- nitrogen substituting for oxygen in amorphous InGaZnO4, 3-site average, replaced O surrounded by 3 In and 1 Ga: DFT-HSE06 (remark: a learned potential made the glass; not checked against measurements, and a related check on crystals missed; a single hole may be bound too weakly) effective electron–electron correlation energy U -0.19 eV
- N_O in amorphous In-Ga oxide (In:Ga = 1:1), site: O, original bonds: O–Ga 1.90 Å, O–Ga 1.92 Å, O–In 2.24 Å: DFT-r2SCAN (remark: a learned potential made the glass; not checked against measurements, and a related check on crystals missed; a single hole may be bound too weakly; one site in one model; may include the glass's own relaxation; includes a lasting rearrangement of the glass) effective electron–electron correlation energy U 0.05 eV
- interstitial H near the SiO2/4H-SiC interfaces on both polar faces, 2.0 Å into the amorphous SiO2 from interface 2, the C face, (000-1), of 4H-SiC against SiO2, bonded to 1 O at charge +1, bonded to 1 C at charge -1: HISS (remark: one site in one model; the H stays a proton, with its electrons on the stack's own atoms; its depth differs with its charge; the same calculation in HSE06 missed its lab check) U_eff (q = 0) 0.05 eV
- N_O in amorphous In-Ga oxide (In:Ga = 3:1), O site, d(In–O) = 2.06, 2.07, 2.10 Å in the defect-free cell: DD-PBE0 (remark: a learned potential made the glass; not checked against measurements, and a related check on crystals missed; a single hole may be bound too weakly; one site in one model) effective electron–electron correlation energy U 0.71 eV
- SiO2 on Si(111), Si dangling bond (backed by three Si, a centre of the Pb family) near the interface, 1.1 Å into the Si from interface 1: TASK (remark: one site in one model; the same calculation in HSE06 failed its lab check) U_eff (q = 0) 1.03 eV